{"formula": "wurtzite ZnS", "sg": "P63mc", "case": "+1% biaxial strain in the (10-10) plane", "xc": "HSE06@PBE", "theoretical band gap [eV]": 3.08, "expt.": "unstrained ZnS (2H, P63mc): band gap 3.91 eV (2 K, gap at Gamma)"}
{"formula": "beta-Si3N4", "sg": "P63/m", "case": "+1% uniaxial strain along [11-20]", "xc": "PBE0@PBE", "theoretical band gap [eV]": 6.46, "expt.": "unstrained Si3N4 (amorphous): band gap 5.0 eV (approximate value)"}
{"formula": "BeSeO4", "sg": "I-4", "xc": "DFT (LDA)", "theoretical band gap [eV]": 3.99}
{"formula": "PbZrN2", "sg": "P3m1, No. 156", "xc": "GW (G0W0@PBE)", "theoretical band gap [eV]": 1.57}
{"formula": "Zn2STe", "sg": "P3m1", "case": "-2.25% biaxial strain in the (11-20) plane", "xc": "GW (G0W0@PBE)", "theoretical band gap [eV]": 1.08, "expt.": "unstrained ZnS0.5Te0.5 (alloy): band gap 2.36 eV"}
{"formula": "NbSnSSe3", "case": "sheet", "xc": "DFT-PBE", "theoretical band gap [eV]": 0.00}
{"formula": "Ti5SiN8", "sg": "F-43m, No. 216", "case": "-1% biaxial strain in the (001) plane", "xc": "DFT (r2SCAN)", "theoretical band gap [eV]": 0.68}
{"formula": "K3Na2Cl5", "sg": "Immm, No. 71", "case": "-0.5% uniaxial strain along [010]", "xc": "DFT-PBE", "theoretical band gap [eV]": 4.98}
{"formula": "In3GaS4", "case": "two-dimensional structure, -0.5% biaxial strain in its plane", "xc": "DFT-PBEsol", "theoretical band gap [eV]": 1.99}
{"formula": "iron monoantimonide", "sg": "P6_3/mmc, No. 194", "xc": "DFT (LDA)", "theoretical band gap [eV]": 0.00}
{"formula": "Ag2PbGeO4", "sg": "Ama2, No. 40", "xc": "HSE06@PBE", "theoretical band gap [eV]": 2.73}
{"formula": "wurtzite AlSb", "sg": "P63mc", "case": "+2.25% biaxial strain in the (0001) plane, other dimensions held", "xc": "optB88-vdW", "theoretical band gap [eV]": 0.78, "expt.": "unstrained AlSb (zincblende, F-43m): band gap 1.62 eV"}